First-principles data

At the r2SCAN level, one impact of a neutral 35 eV Ar atom on initially bare Si(100), with buckled dimers (p(2×2)), after adding 13.5 F per nm² (incident along the normal, on a line that passes 0.72 Å from F 1.0 Å above the top and 1.81 Å from Si 0.2 Å below the top, slab at 0 K, at the moment of the greatest force on the projectile) (remark: not checked against measurements; one trajectory, not a mean) shows a system potential energy measured from that of the unperturbed target and the free projectile of 11.65 eV.